DFT results

wurtzite AlAs (P63mc) | r²SCAN+D3(BJ) (remark: doubtful: it includes the strain energy of another functional's geometry) | formation energy from the elements -0.60 eV atom⁻¹ [observed: AlAs (F-43m): formation enthalpy -27 kcal/mol]
La2Pd3IrGe4 (P4mm) | DFT (PBE) | formation energy from the elements -0.84 eV atom⁻¹
ZrSiS$_4$ (R$\bar{3}$m) | AM05 (remark: doubtful: it includes the strain energy of another functional's geometry) | formation energy from the elements -0.52 eV atom⁻¹
ordered CdSe$_{0.5}$Te$_{0.5}$ (R3m) | BLYP | formation energy from the elements -0.61 eV atom⁻¹